Computed values

With PET-OMAD-S (machine-learned potential), we obtain for 4H-carborundum in P63mc, No. 186 (started as P63mc (form 1)) an energy relative to the R3m structure of 0.64 meV/atom.